First-principles data

We ran PBE+rVV10L on rock-salt InN and found that its density of states within about 0.2 eV of the Fermi level is 0.014 states/eV per atom, its shear modulus (Hill average) is 99.09 GPa, its Young's modulus (Hill average) is 247.8 GPa, its elastic constant C11 is 266.6 GPa, its elastic constant C12 is 115.2 GPa and its elastic constant C44 is 118.6 GPa.